At the HSE06 ΔSCF on r2SCAN+rVV10 geometries level, a C atom (bonded to H, N and C; one of 2 alike) of intact adsorbed pyridine on clean GaN(10-10) (coverage 1.01 per nm²) (remark: its lab check passed, but had no case like this; less sure, as electrons probably drifted into a level that the hole pulls down) shows a core-level C 1s binding energy (from the vacuum level of the adsorbate-free surface, calibrated to one measured line) of 291.50 eV.
At the PBEsol ΔSCF on r2SCAN+rVV10 geometries level, a C atom (in C7H12NZr; bonded to 3 H and N; one of 2 alike) of the adsorbed product of the step O-Zr(C5H5)(NMe2)2* → O-ZrH(C5H5)(NMe2)* + MeN=CH2 (earlier: ZrCp(NMe2)3 binds at O-H and loses NMe2 as HNMe2) on hydroxylated monoclinic ZrO2(-111), with 4.5 bridging OH per nm² (coverage 0.75 per nm²) (remark: its lab check passed, but had no case like this; the product may have lower forms) shows a core-level C 1s binding energy (from the vacuum level of the adsorbate-free surface, calibrated to one measured line) of 290.02 eV.
At the HSE06 ΔSCF on r2SCAN+rVV10 geometries level, a C atom (bonded to 3 F and C; one of 2 alike) of intact adsorbed hexafluoroacetylacetone (enol) on amorphous HfO2 with 6.7 F per nm² (coverage 0.84 per nm²) (remark: its lab check passed, but had no case like this; one small patch, and a learned potential made the glass; the surface is metastable, as it has a lower form; a bond of the surface opens) shows a core-level C 1s binding energy (from the vacuum level of the adsorbate-free surface, calibrated to one measured line) of 297.82 eV.
According to r2SCAN ΔSCF on r2SCAN+rVV10 geometries, a C atom (bonded to 3 H and C; one of 6 alike) of intact adsorbed Mo(NtBu)2(NMe2)2 on amorphous SiO2 with 4.1 F per nm² (coverage 0.69 per nm²) (remark: its lab check passed, but had no case like this; one small patch, and a learned potential made the glass; the surface is metastable, as it has a lower form) has a core-level C 1s binding energy (from the vacuum level of the adsorbate-free surface, calibrated to one measured line) of 290.64 eV.
According to r2SCAN ΔSCF on r2SCAN+rVV10 geometries, a C atom (bonded to O and W; one of 6 alike) of intact adsorbed W(CO)6 on F-terminated amorphous Al2O3 (7.2 F nm⁻²) (coverage 0.90 per nm²) (remark: its lab check passed, but had no case like this; one small patch, and a learned potential made the glass; the surface is metastable, as it has a lower form) has a core-level C 1s binding energy (from the vacuum level of the adsorbate-free surface, calibrated to one measured line) of 293.77 eV.
At the HSE06 ΔSCF on r2SCAN+rVV10 geometries level, a C atom (in C5HF6O2; bonded to O and 2 C, and to N of the surface; one of 2 alike) of reacted hexafluoroacetylacetone (enol) (split into C5HF6O2 (on N and Si) and H (on N)) on bare β-Si3N4(0001) (coverage 0.67 per nm²) (remark: its lab check passed, but had no case like this; the surface is metastable, as it has a lower form; other products may be lower) shows a core-level C 1s binding energy (from the vacuum level of the adsorbate-free surface, calibrated to one measured line) of 293.85 eV.
According to r2SCAN ΔSCF on r2SCAN+rVV10 geometries, a C atom (bonded to 2 H, N and C; C-N 1.51 Å, C-C 1.52 Å) of intact adsorbed Hf(NEtMe)4 on clean AlN(10-10) (coverage 0.59 per nm²) (remark: its lab check passed, but had no case like this; partly dissociated, with a bond stretched by over 18%; at best metastable, as a reacted form is lower) has a core-level C 1s binding energy (from the vacuum level of the adsorbate-free surface, calibrated to one measured line) of 290.23 eV.
At the PBEsol ΔSCF on r2SCAN+rVV10 geometries level, a C atom (bonded to 3 H and N; one of 2 alike) of intact adsorbed SiH3(NMe2) on 0.5 ML O(3-fold hollow)/Mo(110)-(2×1) (coverage 0.89 per nm²) (remark: its lab check passed, but had no case like this; at best metastable, as a reacted form is lower; the hole is probably overscreened in this small cell) shows a core-level C 1s binding energy (from the Fermi level, calibrated to one measured line) of 285.67 eV.
At the PBEsol ΔSCF on r2SCAN+rVV10 geometries level, a C atom (bonded to O and Cr, and to 3 Ru of the surface; one of 3 alike) of intact adsorbed Cr(CO)6 on pristine ruthenium (0001) substrate (coverage 0.99 per nm²) (remark: its lab check passed, but had no case like this; at best metastable, as a reacted form is lower) shows a core-level C 1s binding energy (from the Fermi level, calibrated to one measured line) of 285.45 eV.
At the RPBE ΔSCF on r2SCAN+rVV10 geometries level, a C atom (bonded to O and Ru, and to 3 W of the surface; one of 2 alike) of intact adsorbed tricarbonyl(1,3-cyclohexadiene)ruthenium on pristine tungsten (110) substrate (coverage 0.88 per nm²) (remark: its lab check passed, but had no case like this; partly dissociated, with a bond stretched by over 18%) shows a core-level C 1s binding energy (from the Fermi level, calibrated to one measured line) of 284.71 eV.
According to HSE06 ΔSCF on r2SCAN+rVV10 geometries, a C atom (in C8H13Pt; bonded to H, 2 C and Pt) of reacted Pt(MeCp)Me3 (split into C8H13Pt (on Ge and Si) and CH3 (on Si)) on bare Si0.5Ge0.5(100) slab with surface dimers buckled in a p(2 × 2) pattern (coverage 0.82 per nm²) (remark: its lab check passed, but had no case like this; one random arrangement of the alloy; other products may be lower; less sure, as electrons probably drifted into a level that the hole pulls down) has a core-level C 1s binding energy (from the vacuum level of the adsorbate-free surface, calibrated to one measured line) of 289.36 eV.
According to PBEsol ΔSCF on r2SCAN+rVV10 geometries, a C atom (bonded to 2 H, C and S) of intact adsorbed EtSH on pristine tantalum (110) substrate (coverage 0.81 per nm²) (remark: its lab check passed, but had no case like this; at best metastable, as a reacted form is lower) has a core-level C 1s binding energy (from the Fermi level, calibrated to one measured line) of 284.92 eV.
At the HSE06 ΔSCF on r2SCAN+rVV10 geometries level, a C atom (in C8H13Pt; bonded to 3 H and C) of reacted Pt(MeCp)Me3 (split into C8H13Pt (on Ge) and CH3 (on Ge)) on pristine p(2×2)-reconstructed Ge(100) with buckled dimers (coverage 0.78 per nm²) (remark: its lab check passed, but had no case like this; other products may be lower) shows a core-level C 1s binding energy (from the vacuum level of the adsorbate-free surface, calibrated to one measured line) of 290.34 eV.